First-principles data

[HSE06-D3(BJ)//r2SCAN+rVV10] amorphous SiO₂ surface with 1.4 free OH/nm², etch step (*O)3SiF + H2O(g) → (*O)2SiF(OH) + *OH (H2O breaking the Si-O back bond), reacting Si: initial d(Si-F) = 1.58 Å, d(Si-O) = 1.62, 1.64, 1.66 Å, 1.66 Å bond broken, 1.45 nm² supercell (remark: r2SCAN+rVV10 missed its lab check on barriers; a higher saddle may lie on the way; one patch of a glass that a learned potential made; one site of one small amorphous model; the surface is metastable, as it has a lower form): activation barrier relative to the adsorbed reactants = 0.72 eV, saddle-point energy relative to the separated-reactant asymptote = 0.04 eV, E_a (reverse) = 1.77 eV
[DFT (r2SCAN)] amorphous InGaZnO_x (In/Ga/Zn molar ratio 1/1/2), O atom (bonded to 3 In and 1 Ga; 3.39 Å from the defect) at interstitial H (charge +1; as a hydroxyl; nearest metals Zn at 2.3 Å, In at 2.6 Å, In at 2.8 Å, Ga at 2.8 Å and Zn at 3.3 Å) (remark: such values missed their lab check; a learned potential made the glass): oxygen-17 quadrupolar coupling C_Q = 1.70 MHz, quadrupolar asymmetry = 0.58
[RPBE//rev-vdW-DF2] dissociation of adsorbed PH into H and P adatoms on Si-terminated PtSi(011) (lattice constants b < a < c) (remark: not checked against measurements): reaction energy for separately adsorbed reactants and products = -0.23 eV
[HSE06 (partly with r2SCAN force constants) + T-matrix and Boltzmann transport] bixbyite indium oxide (space group Ia-3, #206), Zr on the In site, C2 site of the In sublattice, net charge +1, 1x10^20 defects per cm^3, ignoring scattering by free electrons and holes (remark: the same calculation in r2SCAN missed its lab check on dopants that give free carriers; the defect's scattering is probably a little low): average inverse phonon lifetime due to defects at 0.5 THz = 0.0032 ns⁻¹, average inverse phonon lifetime due to defects at 1 THz = 0.056 ns⁻¹, average inverse phonon lifetime due to defects at 1.5 THz = 0.31 ns⁻¹, average inverse phonon lifetime due to defects at 2 THz = 1.1 ns⁻¹, average inverse phonon lifetime due to defects at 3 THz = 11 ns⁻¹, average inverse phonon lifetime due to defects at 4 THz = 17 ns⁻¹
[r2SCAN+rVV10] a vacancy of O at the 180° domain wall on (100) in polar orthorhombic (Pca21) Hf0.5Zr0.5O2, with the tetragonal pattern kept and the polar layers in register, cations ordered in planes that alternate along c, charge 0, defect at (0.25, 0.25, 0.25) of the non-polar parent's cell, 4-fold O site, one defect per 51 Å² of wall, wall moving with oxygen staying in its cation tetrahedron (remark: not checked against measurements; the fixed cell favours places midway through a step; depends on the cell's width): domain-wall step barrier through the defect, easier direction = 0.240 eV, barrier to the wall stepping through the defect in the less favorable direction = 0.273 eV, overall activation energy for the domain wall to cross the defect, easier direction = 0.337 eV, ΔE_barrier for the DW to pass the defect, overall, harder direction = 0.390 eV
[LAK with a full core hole on r2SCAN geometries] amorphous InGaZnO_x (In/Ga/Zn molar ratio 1/2/1), O atom (neighbours In at 2.05 Å (which has 6 O), In at 2.10 Å (5 O), In at 2.19 Å (6 O), In at 2.28 Å (5 O)), quenched, defect-free, sample ID 3, 1 eV broadening applied, energy calibrant: measured ZnO peak (remark: such values missed their lab check; a learned potential made the glass): leading-edge position of the O K-edge XAS at σ_abs = 0.25 Mb = 531.84 eV, center of mass of the O K-edge XAS spectrum between 528 and 548 eV = 538.38 eV, E_peak (O K-edge XAS, peak 1 of 3) = 533.5 eV, O K-edge XAS peak position (peak 2 of 3) = 537.4 eV, position of the 3rd of 3 oxygen K-edge X-ray absorption peaks = 540.8 eV
[transition-state theory on ωB97M-V//r2SCAN+rVV10] amorphous Ta₂O₅ film surface with an areal OH density of 4.7/nm², reaction MoOF4 → MoOF3* + F*, 10 Pa gas pressure, 1.27 nm² cell (remark: r2SCAN+rVV10 missed its lab check on sticking probabilities; includes a surface proton's move; one patch of a glass that a learned potential made; the product can fall back, so it assumes a further step that takes 1 s; the slab has a lower form; with estimated vibrations): common logarithm of the net per-site reaction rate in s⁻¹ at 150 °C, competition from other reactions ignored = -3.9, common logarithm of the net per-site reaction rate in s⁻¹ at 250 °C, competition from other reactions ignored = -3.1, common logarithm of the net per-site reaction rate in s⁻¹ at 350 °C, competition from other reactions ignored = -3.6, common logarithm of the net per-site reaction rate in s⁻¹ at 450 °C, competition from other reactions ignored = -4.9
[HSE06-D3(BJ)//r2SCAN+rVV10] H-terminated Ge(111) (one H per surface Ge atom), etch step (*Ge)SiHF2 + HCl(g) → *GeH + SiHClF2(g) (HCl breaking the last Si-Ge back bond), computational cell spanning 1.25 nm² in the surface plane (remark: r2SCAN+rVV10 missed its lab check on barriers): activation barrier relative to the adsorbed reactants = 1.39 eV, saddle-point energy relative to the separated-reactant asymptote = 1.16 eV, reverse activation energy relative to the adsorbed products = 1.96 eV
[PBE0-D3(BJ)] gas-phase reaction SnCl3(NHMe) → SnHCl3 + HN=CH2 (remark: not checked against measurements): ΔrH(298 K) = 121.0 kJ/mol, reaction entropy ΔS_r (298 K, 1 bar) = 146 J/(mol K)
[rev-vdW-DF2//r2SCAN+rVV10] 2,2,6,6-tetramethyl-3,5-heptanedione (enol) adsorbed on Si(100)-(2×1), with one H on each dimer atom, associative (non-dissociative) adsorption at 0.42 nm⁻² (remark: not checked against measurements; at best metastable, as a reacted form is lower in r2SCAN+rVV10): adsorption energy E_ads (negative = exothermic) = -0.50 eV
[transition-state theory on optB88-vdW//r2SCAN+rVV10] amorphous HfO₂ film surface with an areal OH density of 6.7/nm², reaction O-H* + HfCp2Cl2 → O-Hf(C5H5)Cl2* + CpH (HfCp2Cl2 = dichlorobis(cyclopentadienyl)hafnium) at a full inhibitor layer of aniline (bound by aniline + OH* → C6H6N* + H2O; 4.2 per nm²), 10 Pa gas pressure, 1.19 nm² cell (remark: not checked against measurements; from a constrained structure, not a true saddle; one patch of a glass that a learned potential made; with estimated vibrations): log10(k/s⁻¹) from the adsorbed state at 250 °C = -42.5
[r2SCAN+rVV10 on rev-vdW-DF2 geometries] bare (111)-oriented Cu₂O surface, ordered monolayer of the alcohol C18H38O (R-OH → RO* + H*, R = octadecyl, H* on a surface anion) (remark: not checked against measurements; a non-stoichiometric surface may be more stable; a small difference, which magnifies errors; at one density or more, not every molecule is bonded to the surface; at one density or more, protons moved, so the layer isn't quite the equation's product; at one density or more, includes a rearrangement of the surface): reaction energy per additional molecule as coverage goes from 3.23 to 4.84 nm⁻² (negative if favourable) = -2.5 eV